crystal; symmetry; system; theory; remark; result
Si-I; -; Ge–Zn complex (Ge(Si)–Zn(Si)), charge -1, spin 1/2, about Cs symmetry, nucleus: Si with 4 Si at 2.36 Å, 3.81 Å from the atom with the most spin, mean of 2 alike; HSE06; "sensitive to the k-mesh; the isotropic part lacks core polarization"; "principal ²⁹Si hyperfine value (smallest in size) -12.3 MHz; principal ²⁹Si hyperfine value (middle in size) -12.9 MHz; principal ²⁹Si hyperfine value (largest in size) -27.0 MHz"
dissociative electron attachment to gas-phase Al(OAc)3 yielding rearranged Al(OAc)2⁻ and OAc; -; -; ωB97M-V//ωB97X-D3(BJ); not checked against measurements; thermochemical threshold energy at 0 K 4.88 eV
the reaction CH3C(O)CHCCHC* + O* → CH2C(O)CHCCHC* + OH* on Ru(0001); -; -; harmonic transition-state theory on r2SCAN+rVV10//rev-vdW-DF2; "the same calculation in rev-vdW-DF2 missed its lab check on barriers; the barrier may be too low, as DFT didn't follow the whole path"; "log10 of the forward rate constant in s⁻¹ (200 °C, per site at unit coverages) -4.0; log10 of the forward rate constant in s⁻¹ (300 °C, per site at unit coverages) -1.1; log10 of the forward rate constant in s⁻¹ (400 °C, per site at unit coverages) 0.9; log10 of the backward rate constant in s⁻¹ (300 °C, per site at unit coverages) 2.4"
hydroxylated (101) face of α-cristobalite (SiO2) bearing 4.9 Q³ silanols per nm²; -; "etch step (*O)2SiF2 + H2O(g) + H2O(g) → (*O)SiF2(OH) + *OH + H2O(g) (H2O breaking the Si-O back bond, with a second H2O as the proton's relay; once the site has reacted with 1 HF), 1.63 nm² cell"; r2SCAN+rVV10; -; "theoretical gap of the thin slab with its surface states (before the step) 6.62 eV; theoretical gap of the thin slab with its surface states (after the step, with any gaseous product gone) 6.58 eV"
α-AlF3(01-12) decorated with a single added AlF3 unit; -; ligand transfer F* + Sn(acac)2 → acac* + SnF(acac), which hands acac to the added Al atom (originally bonded to 5 F), 1.92 nm² cell; r2SCAN+rVV10; the product has a lower form; length of the new O-Al bond in the product 1.79 Å
gaseous CF2I; -; name: difluoroiodomethyl radical; ωB97M-V//ωB97X-D3(BJ); -; "I 5p share of the extra electron's orbital in the relaxed anion 81 %; C 2p share of the extra electron's orbital in the relaxed anion 10 %; C 2s share of the extra electron's orbital in the relaxed anion 4 %; F 2p share of the extra electron's orbital in the relaxed anion 4 %; root-mean-square radius of the extra electron's orbital in the relaxed anion 1.9 Å"
clean W(110) surface; -; "C atom (in C10H9ClHf; bonded to 2 C and Hf, and to 2 W of the surface) of reacted HfCp2Cl2 (split into C10H9ClHf (on W), H (on W) and Cl (on W)), coverage 0.88 per nm²"; r2SCAN on r2SCAN+rVV10 geometries; other products may be lower; "Bader charge of C (ground state) -0.49 e; Bader charge of C (with the core hole, counting its charge) -1.27 e; adsorbate's gain of Bader electrons with the core hole (which overstates the charge transfer) 0.91"
zinc-blende GaP; F-43m; O–Zn complex (O(P)–Zn(Ga)), net spin 1 μB at charge -1 and 0 μB at charge -2; DD-r2SCAN; "one charge is never the lowest (negative U); the pair isn't bound at some charges; one vibration describes it poorly; such values missed their lab check"; "Huang Rhys factor (charge -1, from the geometry of charge -2) 72; effective phonon energy (charge -1, along the -1/-2 configuration coordinate) 17 meV; Huang Rhys factor (charge -2, from the geometry of charge -1) 22; effective phonon energy (charge -2, along the -1/-2 configuration coordinate) 20 meV; emission width at 0 K (hole capture at charge -2) 0.20 eV"
Si0.5Ge0.5(100)-(2×1) bearing one H on each dimer atom, following adsorption of 0.8 HF per square nanometre; -; removal of one surface atom as SiHF(g), 1.23 nm² cell; r2SCAN+rVV10; "not checked against measurements; a rebuilt layer, which a real surface needn't reach; an upper bound; one random arrangement of the alloy"; removal energy (at the easiest site found, with any ligands taken from the surface) 4.42 eV
hydrogenated amorphous silicon nitride (SiN:H) with 20% H (modelled as Si44N62H26); -; reaction Si-H + H2S → Si-SH + H2 of one molecule with one Si-H bond, at one 1.48 Å bond picked for a low product, with the attacked Si bonded to 1 H and 3 N, and the leaving H to 1 Si; rev-vdW-DF2 on r2SCAN+rVV10 geometries; "barely checked against measurements; the glass is a bond-switching model; probably about 0.2 eV too low, to judge by coupled cluster on molecules"; "transition-state energy (relative to the free gas and the empty glass) 1.25 eV; activation barrier (from the molecule's lowest state beside the bond) 1.95 eV"
HfZrO4; P-1; Cr on Zr's site, an ordered alloy, in the growth that favours it most, with chemical potentials relative to the elements of -4.49 eV for Cr and -9.04 eV for Zr; r2SCAN with HSE06 band edges; not checked against measurements; "formation energy with Fermi level at valence band top (charge +2) -0.49 eV; formation energy with Fermi level at valence band top (charge +1) 0.35 eV; formation energy with Fermi level at valence band top (charge 0) 1.57 eV; formation energy with Fermi level at valence band top (charge -1) 3.41 eV; formation energy with Fermi level at valence band top (charge -2) 8.08 eV; formation energy with Fermi level in mid gap 0.72 eV"
transition structure of the gas-phase WF6 + Si(NH2)4 → W(NHSi(NH2)3)F5 + HF reaction; -; "singlet path; second reactant: a molecular model of an amino group; surface modeled: silicon nitride"; ωB97X-D3(BJ); another of the model's groups binds in the highest saddle, which may lie too low; "magnitude of the imaginary frequency 526 cm-1; W-N distance (additional bond between the two reactants) 2.31 Å; W-N Mayer bond order (additional bond between the two reactants) 0.52; total Hirshfeld charge on the first reactant's atoms -0.38 e"
amorphous indium gallium zinc oxide with an atomic ratio of In:Ga:Zn = 10:1:1; -; "In atom (bonded to 5 O and 1 H; to 5 O without the defect; 2.10 Å from the defect) at an O vacancy holding two H (charge 0; as two H on metals; the missing O was bonded to 3 In and 1 Zn; nearest metals In at 2.1 Å, In at 2.2 Å, Zn at 2.3 Å, In at 3.1 Å and In at 3.2 Å)"; HSE06 on r2SCAN geometries; "such values missed their lab check, which had only other elements; a learned potential made the glass"; quadrupole coupling C_Q of ¹¹⁵In 205 MHz
vacancy-compensated Pb-doped Hf0.5Zr0.5O2 (monoclinic, P21/c) with 9.38% Pb on cation sites and 4.69% vacancies on O sites; -; stress-free, one quasi-random Zr15Hf14Pb3O61 cell; GGA-PBEsol; not checked against measurements; energy relative to the polar Pca21 phase -14.8 meV per formula unit
gaseous BCl2(NSi2H6); -; name: dichloro(disilylamino)borane; ωB97M-V//ωB97X-D3(BJ); -; "N 2p share of the orbital emptied by vertical ionization 55 %; H 1s share of the orbital emptied by vertical ionization 25 %; Cl 3p share of the orbital emptied by vertical ionization 13 %; root-mean-square radius of the orbital emptied by vertical ionization 2.0 Å"
the reaction SiBrI3* → SiI3* + Br* on Si-terminated tetragonal WSi2(112); -; -; harmonic transition-state theory on rev-vdW-DF2; "this method missed its lab check on barriers; an adsorbate has partly split; the barrier may be far too high, as the path may not begin at the reactant's lowest pose; the saddle is mainly another motion than the bond's breaking; further bonds break past the saddle"; "log10 of the forward rate constant in s⁻¹ (200 °C) 2.3; log10 of the forward rate constant in s⁻¹ (300 °C) 4.0; log10 of the forward rate constant in s⁻¹ (400 °C) 5.2"
O interstitial in 1:3:6 (In:Ga:Zn) amorphous In-Ga-Zn oxide; -; at a site where it rests at charge 0 as a peroxide ion, with O bonded to Ga at 1.93 Å, Ga at 1.95 Å, and O bonded to Zn at 1.97 Å, Zn at 2.05 Å, Fermi level at the conduction band minimum, against ½O2; r²SCAN; "a learned potential made the glass; not checked against measurements, and a related check on crystals missed; one site in one model"; "formation energy (charge 0) 0.78 eV; formation energy (charge -2) -1.22 eV"
glassy Ga2O3; -; "O atom (bonded to 3 Ga; 3.40 Å from the defect) at an O vacancy holding one H (charge +1; as H on metal; the missing O was bonded to 3 Ga; nearest metals Ga at 1.9 Å, Ga at 2.2 Å, Ga at 2.3 Å, Ga at 3.3 Å and Ga at 3.7 Å)"; r²SCAN; "such values missed their lab check; a learned potential made the glass"; "quadrupole coupling C_Q of ¹⁷O 4.85 MHz; field-gradient asymmetry η 0.42"
atomic H adsorbed on Al/Ni-terminated NiAl(110) precovered with 1.8 Ni(Cp) per nm²; -; 1.64 nm² cell; rev-vdW-DF2; -; shortest bond from adsorbate H to surface Ni 1.69 Å
ZrO2:Ce (Pca2₁, Ce on 12.5% of cation sites); -; stress-free, one quasi-random Zr28Ce4O64 cell, uniform polarization reversal through the tetragonal structure; LDA; "the same calculation in r2SCAN+rVV10 missed its lab check; real films switch at far lower fields"; "intrinsic coercive field from the path's steepest slope (forward) 8.4 MV/cm; intrinsic coercive field from the path's steepest slope (backward) 8.4 MV/cm"
Rh4F20 in the solid state; -; molecular crystal, space group P21/c, 2 formula units per primitive cell; rev-vdW-DF2; "this method missed its lab check on differences between like compounds; melting and decomposition are ignored; the crystal's vibrations may need more k-points; a free molecule has an imaginary mode; a free molecule's electronic state is unsure; this functional's sublimation energies depend on the pseudopotentials"; "log10 of the vapor pressure in Pa (25 °C) -1.2; log10 of the vapor pressure in Pa (50 °C) 0.3; log10 of the vapor pressure in Pa (100 °C) 2.7; log10 of the vapor pressure in Pa (150 °C) 4.4; sublimation temperature at a vapor pressure of 1 Torr 361 K"
wurtzite AlN; P63mc; interstitial N, charge -3; r²SCAN; -; "Bader charge of N (one atom 0.0 Å from the defect's centre) -2.38 e; Bader charge of Al (one atom 1.8 Å from the defect's centre) 2.38 e; Bader charge of Al (mean over 4 atoms 2.0 Å from the defect's centre) 2.42 e; Bader charge of N (one atom 2.4 Å from the defect's centre) -2.36 e; Bader charge of N (mean over 4 atoms 2.5 Å from the defect's centre) -2.38 e; Bader charge of Al (one atom 2.7 Å from the defect's centre) 2.40 e"
gas-phase dissociative electron attachment e⁻ + Hf(OMe)3(SMe) → Hf(OMe)2(SMe)⁻ + OCH3; -; -; r2SCAN-D4//ωB97X-D3(BJ); not checked against measurements; thermochemical threshold energy at 0 K 4.68 eV
transition state of the gas-phase oxidative addition Ir(acac)(CO)2 + SiH2Cl2 → IrH(SiHCl2)(acac)(CO)2; -; "singlet path; acac: acetylacetonate"; ωB97X-D3(BJ); -; "Si-H distance (breaking bond) 1.56 Å; Si-H Mayer bond order (breaking bond) 0.74; Ir-Si distance (forming bond) 2.53 Å; Ir-Si Mayer bond order (forming bond) 0.48; Ir-H distance (forming bond) 1.93 Å; Ir-H Mayer bond order (forming bond) 0.19"